crystal	space group	system	theory	remark	Fermi-contact hyperfine coupling a for silicon-29 [MHz]	b(²⁹Si) (A∥ = a + 2b) [MHz]
4H-SiC	P63mc	F on C's site next to a vacancy of Si, 4H polytype, charge +2, spin 3/2, on the hexagonal site of Si and the quasi-cubic site of C, about Cs symmetry, nucleus: Si with 4 C at 1.85 to 1.90 Å, 1.85 Å from the atom with the most spin, mean of 2 alike, the lower in isotropic coupling's size of 2 such	r²SCAN on HSE06 geometries	a state with opposed spins is lower; not HSE06's ground state; the isotropic part lacks core polarization	11.1	0.10
diamond cubic elemental silicon	-	single vacancy, charge -1, spin 1/2, about C2v symmetry, nucleus: Si with 3 Si at 2.35 to 2.40 Å, with the most spin, mean of 2 alike	PBEsol on HSE06 geometries	not the lowest state that a search found; the ground state is unsure; the isotropic part lacks core polarization	-304	-17.7